Computed values

Cs2CdS2 (cesium cadmium sulfide) in Ibam, under biaxial strain of -0.8% in the (010) plane; GGA-PBEsol; static dielectric constant 9
ZrGeO4 in Cmmm; rSCAN; hole mass (harmonic mean over directions) 1.718 m_e
RbIrS2 (rubidium iridium sulfide) in R-3m; LDA (remark: without LO-TO splitting); highest zone-center phonon 355 cm-1
Cu2B2STe3 in C2; GGA-PBEsol; theoretical band gap 0.8 eV
Cd4STeSe2 in Pc; Stillinger-Weber (force field); transverse speed of sound in a polycrystal 2.301 km/s; elastic Debye temperature 249.6 K
BaSr2Y4O9 (barium strontium yttrium oxide) in R3; HSE (remark: doubtful: it includes the strain energy of another functional's geometry); energy of mixing from Sr3Y4O9 and Ba3Y4O9 in the R3 structure 1.772 meV/atom
Sc-Ir-Co-Ga compound ScIrCoGa in F-43m; GGA-PBEsol; density of states within about 0.2 eV of the Fermi level 0.267 states/eV per atom; mean Fermi velocity 3.172 10⁵ m/s; shear modulus (Hill average) 87.23 GPa; Young's modulus (Hill average) 226.7 GPa; elastic constant C11 281.1 GPa; elastic constant C12 142.0 GPa
LaScCu2O4 (lanthanum scandium copper oxide) in P-3m1; r²SCAN (remark: without LO-TO splitting); highest zone-center phonon 725 cm-1
Ti-Ta-Pt compound TiTa5Pt2 in P-4m2; EAM (force field); elastic constant C44 28.13 GPa; Poisson's ratio (Hill average) 0.374; longitudinal speed of sound in a polycrystal 3.836 km/s; transverse speed of sound in a polycrystal 1.722 km/s; elastic Debye temperature 220.7 K
Zr2Hf3Ir in R-3m, on the lattice of Zr2Ti3Ir; r²SCAN; resistivity at 300 K 36 μΩ cm
Li-Mo-Os-Al compound LiMoOsAl in F-43m, +2.4% biaxial strain parallel to (001), zero out-of-plane strain; GGA-PBEsol (remark: without LO-TO splitting); highest zone-center phonon 451 cm-1
nickelous oxide in R-3m; mBEEF; largest spin moment on one atom 1.571 μB [experiment: ordered moment 2 μB (rhombohedral, for Ni, neutron diffraction)]